{"formula": "Y6ScAlN8", "sg": "C2/m", "xc": "r²SCAN", "remark": "doubtful: it includes the strain energy of another functional's geometry", "ΔE_f [eV per atom]": -1.85}
{"formula": "ordered HgSe0.5Te0.5", "sg": "R3m", "xc": "r²SCAN+rVV10", "ΔE_f [eV per atom]": -0.18}
{"formula": "Na2AuNbO4", "sg": "P-6m2", "xc": "GGA-PBEsol", "ΔE_f [eV per atom]": -1.59}
{"formula": "AuCuSnBi", "sg": "P3m1", "xc": "PW91", "ΔE_f [eV per atom]": -0.05}
{"formula": "BaHg2PAs", "sg": "P4mm", "xc": "GGA-PBEsol", "ΔE_f [eV per atom]": -0.31}
{"formula": "ordered AlAs0.5P0.5", "sg": "P21/m", "xc": "PET-MAD-S 1.6 (machine-learned potential)", "ΔE_f [eV per atom]": -0.36}
{"formula": "SnZrO3", "sg": "P4mm", "xc": "GGA-PBE", "ΔE_f [eV per atom]": -2.42}
{"formula": "TaWS3Se", "sg": "P3m1", "xc": "rev-vdW-DF2", "ΔE_f [eV per atom]": -0.97}
{"formula": "Ta2NbP3", "sg": "P-3m1", "xc": "LDA", "ΔE_f [eV per atom]": -0.57}